First-principles data

With r2SCAN, we obtain for CoNi3Sc2 in #166 a Drude plasma frequency of 3.31 eV, an RMS Fermi velocity of 3.13 ×10⁵ m/s, an electrical resistivity times electron MFP of 15.4 ×10⁻¹⁶ Ω m², a lowest plasma frequency ω_p of 3.26 eV, a Drude plasma energy (maximum over directions) of 3.40 eV and a ρλ along the most favorable axis of 14.5 ×10⁻¹⁶ Ω m².

With r2SCAN, we obtain for Pt2PdSn in P4/mmm a reflectivity at 450 nm of 61 %, a reflectivity at 550 nm of 63 %, a reflectivity at 633 nm of 66 % and a reflectivity at 650 nm of 65 %.